Simulation summary

Q: What does r²SCAN give for Cs2Zn(SO4)2·6H2O Tutton's salt?
A: The occupation n_3p per S atom is 1.2, the S 3p-band center vs. VBM (occupied states) is -5.59 eV, the occupation n_2p per O atom is 5.0 and the O 2p-band center vs. VBM (occupied states) is -3.02 eV.

Task: estimate the r2SCAN+rVV10 result for triclinic C17H16ClN2O2P (space group P-1).
Answer: occupation n_2p per O atom 5.0, O 2p-band center vs. VBM (occupied states) -2.60 eV, occupation n_2p per N atom 3.7, N 2p-band center vs. VBM (occupied states) -5.93 eV, occupation n_3p per Cl atom 5.0 and Cl 3p-band center vs. VBM (occupied states) -3.53 eV

Q: What does r²SCAN give for rhombohedral Ni3Pd3Pt (space group R-3)?
A: The occupation n_3d per Ni atom is 8.7, the normalized first moment of the occupied Ni 3d projected density of states about EF is -2.16 eV, the occupation n_4d per Pd atom is 9.3, the normalized first moment of the occupied Pd 4d projected density of states about EF is -2.98 eV, the occupation n_5d per Pt atom is 9.0 and the normalized first moment of the occupied Pt 5d projected density of states about EF is -3.45 eV.

Q: What does r²SCAN give for tetragonal Sr2NiIr3Si4 (space group P-4m2)?
A: The occupation n_3d per Ni atom is 8.9, the normalized first moment of the occupied Ni 3d projected density of states about EF is -2.30 eV, the occupation n_5d per Ir atom is 8.2, the normalized first moment of the occupied Ir 5d projected density of states about EF is -3.33 eV, the occupation n_3p per Si atom is 2.9 and the normalized first moment of the occupied Si 3p projected density of states about EF is -3.93 eV.

Task: estimate the r²SCAN result for SrCa3Ti4O12 (space group Pm).
Answer: occupation n_3d per Ti atom 2.0, Ti 3d-band center vs. VBM (occupied states) -3.08 eV, occupation n_2p per O atom 5.1 and O 2p-band center vs. VBM (occupied states) -2.03 eV

Task: estimate the r2SCAN+U result for triclinic Cu3Mn(SeO3)4 (space group P-1).
Answer: occupation n_2p per O atom 4.8 and O 2p-band center vs. VBM (occupied states) -4.05 eV

Q: What does r²SCAN give for tetragonal NdBi2O4Cl (space group P4/mmm)?
A: The occupation n_5d per Nd atom is 1.1, the Nd 5d-band center vs. VBM (occupied states) is -2.62 eV, the occupation n_6s per Bi atom is 1.7, the Bi 6s-band center vs. VBM (occupied states) is -8.18 eV, the occupation n_6p per Bi atom is 1.4 and the Bi 6p-band center vs. VBM (occupied states) is -3.20 eV.

Q: What does r2SCAN+U give for monoclinic Co2VO3(PO4) (space group Cm)?
A: The occupation n_2p per O atom is 5.0 and the O 2p-band center vs. VBM (occupied states) is -3.48 eV.

Task: estimate the r²SCAN result for orthorhombic CaB4Se7 (space group Pmn21).
Answer: occupation n_2p per B atom 2.4, occupation n_4p per Se atom 4.3 and Se 4p-band center vs. VBM (occupied states) -2.91 eV

Task: estimate the r²SCAN result for orthorhombic Ti5Sn2As2 (space group Cmce).
Answer: occupation n_4s per As atom 1.5, normalized first moment of the occupied As 4s projected density of states about EF -12.24 eV, occupation n_4p per As atom 3.8 and normalized first moment of the occupied As 4p projected density of states about EF -4.40 eV

Task: estimate the r²SCAN result for tetragonal Ni12Sn3Sb (space group P4/mmm).
Answer: occupation n_3d per Ni atom 8.9, normalized first moment of the occupied Ni 3d projected density of states about EF -1.89 eV, occupation n_5s per Sn atom 1.5, normalized first moment of the occupied Sn 5s projected density of states about EF -8.65 eV, occupation n_5p per Sn atom 2.9 and normalized first moment of the occupied Sn 5p projected density of states about EF -4.65 eV

Q: What does r2SCAN+rVV10 give for triclinic C18H20N2O4S2 (space group P-1)?
A: The occupation n_2p per N atom is 3.6, the N 2p-band center vs. VBM (occupied states) is -2.71 eV, the occupation n_3p per S atom is 1.7 and the S 3p-band center vs. VBM (occupied states) is -6.52 eV.

Q: What does r²SCAN give for orthorhombic SrAu3Al2 (space group Cmcm)?
A: The occupation n_5d per Au atom is 9.7, the normalized first moment of the occupied Au 5d projected density of states about EF is -5.20 eV, the occupation n_3p per Al atom is 2.7 and the normalized first moment of the occupied Al 3p projected density of states about EF is -3.68 eV.

Q: What does r²SCAN give for SrSc4Zn5 (space group P4/mmm)?
A: The occupation n_3d per Sc atom is 2.2, the normalized first moment of the occupied Sc 3d projected density of states about EF is -1.52 eV, the occupation n_3d per Zn atom is 9.9 and the normalized first moment of the occupied Zn 3d projected density of states about EF is -7.22 eV.

Q: What does r²SCAN give for orthorhombic Co14NiPd (space group Amm2)?
A: The occupation n_3d per Co atom is 7.8, the normalized first moment of the occupied Co 3d projected density of states about EF is -2.73 eV, the occupation n_3d per Ni atom is 8.8, the normalized first moment of the occupied Ni 3d projected density of states about EF is -2.37 eV, the occupation n_4d per Pd atom is 9.3 and the normalized first moment of the occupied Pd 4d projected density of states about EF is -4.22 eV.

Task: estimate the r2SCAN+rVV10 result for triclinic Na2LiIBr6 (space group P1).
Answer: occupation n_5p per I atom 4.2, occupation n_4p per Br atom 5.5 and Br 4p-band center vs. VBM (occupied states) -1.60 eV